formula & symmetry & theory & result \\
\hline
C17H15BrO4 & P-1 & r2SCAN+rVV10 & mean Bader basin volume (C) 9.8 Å³; mean Bader basin volume (H) 6.4 Å³; mean Bader basin volume (O) 14.4 Å³; mean Bader basin volume (Br) 36.3 Å³ \\
Al$_{2}$Ni$_{4}$Sr$_{3}$ & C2/m & r2SCAN & mean Bader basin volume (Sr) 20.8 Å³; mean Bader basin volume (Ni) 25.1 Å³; mean Bader basin volume (Al) 15.0 Å³ \\
Cu$_{4}$Mg$_{3}$Sc$_{2}$ & P-3m1 & r2SCAN & mean Bader basin volume (Sc) 12.2 Å³; mean Bader basin volume (Mg) 6.5 Å³; mean Bader basin volume (Cu) 26.5 Å³ \\
Cr$_{2}$KO$_{8}$Tb & P2$_{1}$2$_{1}$2$_{1}$ & r2SCAN & mean Bader basin volume (K) 20.7 Å³; mean Bader basin volume (Tb) 13.4 Å³; mean Bader basin volume (Cr) 7.1 Å³; mean Bader basin volume (O) 16.0 Å³ \\
Y2Zr3Sn4 & P21/c & r2SCAN & mean Bader basin volume (Y) 17.6 Å³; mean Bader basin volume (Zr) 18.0 Å³; mean Bader basin volume (Sn) 33.3 Å³ \\
B$_{2}$CoInO$_{6}$ & R-3 & r2SCAN+U & mean Bader basin volume (Co) 7.2 Å³; mean Bader basin volume (In) 11.2 Å³; mean Bader basin volume (B) 1.4 Å³; mean Bader basin volume (O) 11.6 Å³ \\
FeLiO$_{6}$Pu & P4$_{2}$nm & r2SCAN+U & mean Bader basin volume (Li) 2.9 Å³; mean Bader basin volume (Fe) 7.1 Å³; mean Bader basin volume (Pu) 13.1 Å³; mean Bader basin volume (O) 13.3 Å³ \\
As$_{4}$Ca$_{3}$Ni$_{2}$Rh$_{2}$ & P-3m1 & r2SCAN & mean Bader basin volume (Ca) 13.6 Å³; mean Bader basin volume (Ni) 17.7 Å³; mean Bader basin volume (Rh) 19.8 Å³; mean Bader basin volume (As) 24.2 Å³ \\
ordered Cs$_{0.5}$K$_{0.5}$BrF & I4mm & r2SCAN+rVV10 & mean Bader basin volume (Cs) 32.8 Å³; mean Bader basin volume (K) 21.3 Å³; mean Bader basin volume (Br) 34.6 Å³; mean Bader basin volume (F) 17.1 Å³ \\
CSnTi$_{2}$ MAX phase & - & r2SCAN & mean Bader basin volume (Ti) 9.9 Å³; mean Bader basin volume (Sn) 25.9 Å³; mean Bader basin volume (C) 13.9 Å³ \\
Cl$_{6}$HPa & P-1 & r2SCAN+rVV10 & mean Bader basin volume (Pa) 17.8 Å³; mean Bader basin volume (H) 2.6 Å³; mean Bader basin volume (Cl) 31.5 Å³ \\
olivine-type GeMg$_{2}$S$_{4}$ & - & r2SCAN & mean Bader basin volume (Mg) 5.8 Å³; mean Bader basin volume (Ge) 12.8 Å³; mean Bader basin volume (S) 29.9 Å³ \\
Hg$_{6}$NaTl & P4/mmm & r2SCAN & mean Bader basin volume (Na) 9.6 Å³; mean Bader basin volume (Hg) 28.7 Å³; mean Bader basin volume (Tl) 26.6 Å³ \\
Sr2Cu3AuAl4 & P-4m2 & r2SCAN & mean Bader basin volume (Sr) 18.5 Å³; mean Bader basin volume (Cu) 24.5 Å³; mean Bader basin volume (Au) 31.0 Å³; mean Bader basin volume (Al) 13.9 Å³ \\
FI$_{6}$Li$_{4}$V & Cm & r2SCAN+U+rVV10 & mean Bader basin volume (Li) 3.9 Å³; mean Bader basin volume (V) 11.7 Å³; mean Bader basin volume (I) 48.9 Å³; mean Bader basin volume (F) 17.4 Å³ \\
Dy$_{2}$K$_{2}$NpSe$_{6}$ & C2/m & r2SCAN+rVV10 & mean Bader basin volume (K) 22.1 Å³; mean Bader basin volume (Dy) 16.5 Å³; mean Bader basin volume (Np) 20.2 Å³; mean Bader basin volume (Se) 39.1 Å³ \\
T-CuLa$_{2}$O$_{4}$ & I4/mmm & r2SCAN & mean Bader basin volume (La) 17.9 Å³; mean Bader basin volume (Cu) 8.2 Å³; mean Bader basin volume (O) 12.5 Å³ \\
Sc3AlC3 & Pnma & r2SCAN & mean Bader basin volume (Sc) 9.9 Å³; mean Bader basin volume (Al) 4.6 Å³; mean Bader basin volume (C) 18.4 Å³ \\
Ru$_{2}$SiY$_{2}$ & C2/c & r2SCAN & mean Bader basin volume (Y) 15.8 Å³; mean Bader basin volume (Ru) 24.5 Å³; mean Bader basin volume (Si) 17.6 Å³ \\
IrRuV$_{2}$ & Immm & r2SCAN & mean Bader basin volume (V) 9.1 Å³; mean Bader basin volume (Ru) 16.7 Å³; mean Bader basin volume (Ir) 19.3 Å³ \\
AuSr$_{4}$Zn & P4/mmm & r2SCAN & mean Bader basin volume (Sr) 29.7 Å³; mean Bader basin volume (Au) 48.2 Å³; mean Bader basin volume (Zn) 52.4 Å³ \\
Ba$_{5}$Sr$_{7}$ & C2/m & r2SCAN & mean Bader basin volume (Ba) 55.5 Å³; mean Bader basin volume (Sr) 62.1 Å³ \\
C$_{15}$H$_{18}$ClNO$_{2}$ & P-1 & r2SCAN+rVV10 & mean Bader basin volume (C) 8.8 Å³; mean Bader basin volume (H) 6.3 Å³; mean Bader basin volume (O) 17.5 Å³; mean Bader basin volume (N) 13.2 Å³; mean Bader basin volume (Cl) 29.5 Å³ \\
Li2(OH)At & Pnma & r2SCAN & mean Bader basin volume (Li) 3.7 Å³; mean Bader basin volume (O) 22.1 Å³; mean Bader basin volume (H) 3.2 Å³; mean Bader basin volume (At) 67.3 Å³ \\